Computed values

[r2SCAN] In3Ga on an a-ZrO2 substrate (remark: a learned potential made the glass): work function Φ of the detached electrode = 3.93 eV, work of separation with slabs frozen at the interface geometry = 0.450 J/m2
[r2SCAN] PdW on an a-ZrO2 substrate (remark: a learned potential made the glass): work function Φ of the detached electrode = 4.42 eV, work of separation with slabs frozen at the interface geometry = 1.73 J/m2
[r2SCAN] MnTl on an a-Al2O3 substrate (remark: a learned potential made the glass): work function Φ of the detached electrode = 3.64 eV, work of separation with slabs frozen at the interface geometry = 0.346 J/m2
[r2SCAN] CoTl on an a-ZrO2 substrate (remark: a learned potential made the glass): work function Φ of the detached electrode = 3.69 eV, work of separation with slabs frozen at the interface geometry = 0.291 J/m2
[r2SCAN] AlSr on an a-ZrO2 substrate (remark: a learned potential made the glass): work function Φ of the detached electrode = 2.68 eV, work of separation with slabs frozen at the interface geometry = 2.37 J/m2
[r2SCAN] ReRh on an a-Al2O3 substrate (remark: a learned potential made the glass): work function Φ of the detached electrode = 4.51 eV, work of separation with slabs frozen at the interface geometry = 1.51 J/m2
[r2SCAN] Al3W on amorphous Al2O3 (remark: a learned potential made the glass): work function Φ of the detached electrode = 4.22 eV, work of separation with slabs frozen at the interface geometry = 1.50 J/m2
[r2SCAN] BeRu on an a-ZrO2 substrate (remark: a learned potential made the glass): work function Φ of the detached electrode = 4.28 eV, work of separation with slabs frozen at the interface geometry = 3.06 J/m2
[r2SCAN] Ir3Cr on an a-HfO2 substrate (remark: a learned potential made the glass): work function Φ of the detached electrode = 4.82 eV, work of separation with slabs frozen at the interface geometry = 2.36 J/m2
[r2SCAN] AlMg on an a-HfO2 substrate (remark: a learned potential made the glass): work function Φ of the detached electrode = 3.62 eV, work of separation with slabs frozen at the interface geometry = 2.12 J/m2
[r2SCAN] Os3Sr on an a-ZrO2 substrate (remark: a learned potential made the glass): work function Φ of the detached electrode = 2.63 eV, work of separation with slabs frozen at the interface geometry = 2.40 J/m2
[r2SCAN] BiTi on an a-HfO2 substrate (remark: a learned potential made the glass): work function Φ of the detached electrode = 3.79 eV, work of separation with slabs frozen at the interface geometry = 1.13 J/m2
[r2SCAN] W3Al on an a-ZrO2 substrate (remark: a learned potential made the glass): work function Φ of the detached electrode = 4.18 eV, work of separation with slabs frozen at the interface geometry = 2.59 J/m2
[r2SCAN] Sb3Pt on an a-HfO2 substrate (remark: a learned potential made the glass): work function Φ of the detached electrode = 4.49 eV, work of separation with slabs frozen at the interface geometry = 0.299 J/m2
[r2SCAN] LuTa on an a-Al2O3 substrate (remark: a learned potential made the glass): work function Φ of the detached electrode = 2.98 eV, work of separation with slabs frozen at the interface geometry = 3.61 J/m2
[r2SCAN] PbW on an a-HfO2 substrate (remark: a learned potential made the glass): work function Φ of the detached electrode = 3.99 eV, work of separation with slabs frozen at the interface geometry = 0.340 J/m2
[r2SCAN] Mn3Ru on an a-HfSiO4 substrate (remark: a learned potential made the glass): work function Φ of the detached electrode = 4.30 eV, work of separation with slabs frozen at the interface geometry = 1.46 J/m2
[r2SCAN] Pt3Zr on an a-ZrO2 substrate (remark: a learned potential made the glass): work function Φ of the detached electrode = 4.32 eV, work of separation with slabs frozen at the interface geometry = 2.25 J/m2
[r2SCAN] La3Ta on an a-Al2O3 substrate (remark: a learned potential made the glass): work function Φ of the detached electrode = 2.69 eV
[r2SCAN] MgPt on amorphous HfO2 (remark: a learned potential made the glass): work function Φ of the detached electrode = 3.52 eV, work of separation with slabs frozen at the interface geometry = 2.29 J/m2
[r2SCAN] Zn on an a-ZrO2 substrate (remark: a learned potential made the glass): work function Φ of the detached electrode = 4.14 eV, work of separation with slabs frozen at the interface geometry = 0.889 J/m2
[r2SCAN] NbRh on an a-ZrO2 substrate (remark: a learned potential made the glass): work function Φ of the detached electrode = 4.07 eV, work of separation with slabs frozen at the interface geometry = 3.00 J/m2
[r2SCAN] Os3Ta on amorphous Al2O3 (remark: a learned potential made the glass): work function Φ of the detached electrode = 4.33 eV, work of separation with slabs frozen at the interface geometry = 2.58 J/m2
[r2SCAN] IrRu on an a-ZrO2 substrate (remark: a learned potential made the glass): work function Φ of the detached electrode = 4.70 eV, work of separation with slabs frozen at the interface geometry = 2.23 J/m2
[r2SCAN] Pb3Cr on an a-Al2O3 substrate (remark: a learned potential made the glass): work function Φ of the detached electrode = 3.89 eV, work of separation with slabs frozen at the interface geometry = 0.250 J/m2
[r2SCAN] Os3Hf on an a-HfO2 substrate (remark: a learned potential made the glass): work function Φ of the detached electrode = 3.79 eV, work of separation with slabs frozen at the interface geometry = 3.42 J/m2
[r2SCAN] AlV on an a-Al2O3 substrate (remark: a learned potential made the glass): work function Φ of the detached electrode = 4.18 eV, work of separation with slabs frozen at the interface geometry = 1.51 J/m2
[r2SCAN] Nb on amorphous HfSiO4 (remark: a learned potential made the glass): work function Φ of the detached electrode = 3.69 eV, work of separation with slabs frozen at the interface geometry = 2.27 J/m2
[r2SCAN] AuHf on an a-HfO2 substrate (remark: a learned potential made the glass): work function Φ of the detached electrode = 3.67 eV, work of separation with slabs frozen at the interface geometry = 3.46 J/m2
[r2SCAN] AgSi3 on an a-HfO2 substrate (remark: a learned potential made the glass): work function Φ of the detached electrode = 4.68 eV, work of separation with slabs frozen at the interface geometry = 1.97 J/m2
[r2SCAN] Al3W on amorphous HfO2 (remark: a learned potential made the glass): work function Φ of the detached electrode = 4.21 eV, work of separation with slabs frozen at the interface geometry = 2.05 J/m2
[r2SCAN] W3Os on an a-Al2O3 substrate (remark: a learned potential made the glass): work function Φ of the detached electrode = 4.37 eV, work of separation with slabs frozen at the interface geometry = 2.50 J/m2